DFT results

Within r2SCAN + Landauer transport, a junction of two bcc Mo(110) electrodes separated by S at 12.5 atoms per nm² (stacking from bottom to top, close-packed rows parallel) (remark: this method missed its lab check on sharp joins of pure metals; an idealized interface) is found to have a RA product of 2.14 fΩ m², an average probability of electron reflection of 71.2 % and a G/A (Landauer) of 0.3329 ×10¹⁵ S/m².
B on Si's site next to N on O's site in alpha-quartz SiO2 (space group P3221) (charge 0, spin 1, about C1 symmetry, nucleus: O with 1 B at 1.43 Å and 1 Si at 1.61 Å, 2.34 Å from the atom with the most spin) was studied in r2SCAN on HSE06 geometries (remark: the ground state is unsure; HSE06, which gave the structure, may spread the hole too far), where its e²qQ/h for ¹⁷O equals -5.48 MHz and its Voronoi spin population of the atom equals 0.123 electrons.
The reaction Si-H* + B2H6 → Si-B2H5* + H2 (ligand exchange on a hydrogen-ended surface) on H-terminated Si(100)-(2×1) with one H per dimer atom (cell cross-section 1.18 nm² parallel to the surface) was studied in transition-state theory on ωB97M-V//r2SCAN+rVV10 with a CCSD(T) cluster correction (remark: not checked against measurements; other bonds change too), where its log10 of the gas-surface reaction rate in s⁻¹ per free site at a reactant gas pressure of 1 Torr and 100 °C equals -14.9, its log10 of the gas-surface reaction rate in s⁻¹ per free site at a reactant gas pressure of 1 Torr and 200 °C equals -11.1, its log10 of the gas-surface reaction rate in s⁻¹ per free site at a reactant gas pressure of 1 Torr and 300 °C equals -8.7, its log10 of the gas-surface reaction rate in s⁻¹ per free site at a reactant gas pressure of 1 Torr and 400 °C equals -6.9, its common logarithm of the rate constant in s⁻¹ for the adsorbed reactant to cross the barrier at 100 °C equals -7.7 and its common logarithm of the rate constant in s⁻¹ for the adsorbed reactant to cross the barrier at 200 °C equals -3.5.
detachment of CH2C(CH)CH2 from the Ru adatom of Ru(CH2C(CH)CH2)* on Ru(10-15), with CH2C(CH)CH2 remaining on the surface was studied in harmonic transition-state theory on RPBE//rev-vdW-DF2 (remark: the barrier may be too low, as DFT didn't follow the whole path), where its 200 °C forward rate constant, log10(k/s⁻¹) equals 7.1, its 300 °C forward rate constant, log10(k/s⁻¹) equals 8.2, its 400 °C forward rate constant, log10(k/s⁻¹) equals 8.9 and its log10 of the backward rate constant in site⁻¹ s⁻¹ at 300 °C and unit coverages equals 6.2.
Within r2SCAN+rVV10, the etch step *GaBr2 + HBr(g) → *GaBr2-Br + H (on 1 Br) (HBr splitting its H-Br bond; once the site has reacted with 2 HBr) on bare amorphous InGaZnO4 (at a site with one Ga that starts bonded to O at 1.86, O at 1.96, O at 2.01, O at 2.03 and Br at 2.36 Å, 1.16 nm² cell) (remark: one patch of a glass that a learned potential made; the path only exchanges a proton, and ends with the molecule whole; the reference surface relaxed to a lower form; the site starts with other ligands than the equation's; charges from the smooth valence density) is found to have a Bader charge of the reacting O atom at the transition state of -1.19 e, a Bader charge of the reacting Ga atom at the transition state of 1.80 e, a Bader charge of the reacting Br atom at the transition state of -0.34 e and a Bader charge of the reacting H atom at the transition state of 0.27 e.
Within PBE0-D3(BJ) on r2SCAN+rVV10 geometries, the reaction Si-O + CH3OH → Si-OCH3 + H-O of one molecule with one Si-O bond in OSG (SiCOH) with two methyl groups per three Si atoms (modeled as Si27C18O45H54) (for one representative 1.62 Å Si–O bond, attacked Si coordinated by 4 O, leaving O by 2 Si, Si–O–Si angle 145°) (remark: the glass is a bond-switching model) is found to have a calculated E_g(Γ) before the molecule arrives of 7.88 eV, a calculated Γ-point electronic gap of the cell in the initial state (molecule in place, not yet reacted) of 7.15 eV, a calculated band gap E_g at Γ for the transition structure of 7.63 eV and a calculated cell bandgap at the Γ point after the reaction of 7.98 eV.
Antimony incorporated on the nitrogen sublattice in beta-Si3N4 (N site type: 3 × Si at mean 1.74 Å, spin polarization 1 μB at q = -3 and 0 μB at q = -4) was studied in r2SCAN (remark: it has rearranged away from the named sites; one charge is never the lowest (negative U); an unsure charge correction; such values missed their lab check), where its structural relaxation energy of the q = -3 state from the atomic positions of the q = -4 state equals 0.80 eV, its Huang–Rhys factor in charge state -3, starting from the geometry of charge state -4 equals 35, its effective phonon frequency ħΩ for charge state -3 in the -3/-4 configuration coordinate diagram equals 18 meV, its structural relaxation energy of the q = -4 state from the atomic positions of the q = -3 state equals 0.85 eV, its Huang–Rhys factor in charge state -4, starting from the geometry of charge state -3 equals 31 and its effective phonon frequency ħΩ for charge state -4 in the -3/-4 configuration coordinate diagram equals 21 meV.
Within BEEF-vdW on rev-vdW-DF2 geometries, an ordered monolayer of the alcohol C4H10O (R-OH → RO* + H*, R = butyl, H* on a surface anion) on bare monoclinic HfO2(-111) (remark: not checked against measurements; a small difference, which magnifies errors; at one density or more, protons moved, so the layer isn't quite the equation's product) is found to have a grafting energy per additional molecule between grafting densities of 2.29 and 4.58 nm⁻² (negative = favourable) of -1.0 eV.